At the evGW0@r2SCAN level, Ba2GeF8 (space group #12) shows a calculated band gap of 9.92 eV.

At the TPSS level, Cu6TaTi2 (space group #191) shows a calculated band gap of 0.00 eV.

According to SOGGA11-X, In2Os (space group #70) has a calculated band gap of 1.96 eV.

According to AM05, Pt3NiSi8 (space group #221) (+2.4% biaxial strain in the (110) plane) has a calculated band gap of 0.00 eV.

According to HSE03, MoCuO4 (space group #63) (+2.4% uniaxial strain along [100], other dimensions held) has a calculated band gap of 3.13 eV.

At the mBJ level, HgAuCsS2 (space group #67) shows a calculated band gap of 2.33 eV.

At the GGA-PBEsol level, Sr2AgTl (space group P21/m) (on the lattice of Sr2AgAl) shows a calculated band gap of 0.00 eV.

According to HSE06+D3(BJ), C22H12S2 (space group #4) has a calculated band gap of 2.08 eV.